First-principles data

According to r2SCAN on a learned potential's geometries, an added hydrogen atom in amorphous Pd80Si20 (mean across supercells) (remark: a learned potential made the glass) has a mean hop length along the easiest endless path of 1.5 Å.